Computed values

* hafnon (HfSiO4), lanthanum substitutional on hafnium neighboring a missing oxygen atom, charge -1, atom: Hf with 7 O at 2.07 to 2.26 Å, 2.3 Å from the defect: r²SCAN ΔSCF (remark: such values missed their lab check, which had only other elements; the frozen core may make Hf's shifts 10 to 20% too large) Hf 4f XPS chemical shift relative to the defect-free host -0.66 eV, initial-state component of the hafnium 4f XPS chemical shift, referenced to the defect-free host -0.37 eV, core-hole screening component of the hafnium 4f XPS chemical shift vs. the defect-free crystal -0.29 eV